Calculated properties

r2SCAN meta-GGA gives KSc₈Ta₄C₈Cl₈ (R3̄m) a net spin moment of 0.00 Bohr magnetons per atom.